Computed values

CsLiTe (P4/nmm) by PBEsol → bulk modulus 17 GPa
SnZrICl₅ (P1) by PBEsol → bulk modulus 12 GPa